First-principles data

[r2SCAN+rVV10 with HSE06 band edges] Cs3Bi2Br9 (P-3m1), Sn on Bi's site: E(0/1-) - E_VBM = 1.85 eV, E_CBM - E(0/1-) = 1.28 eV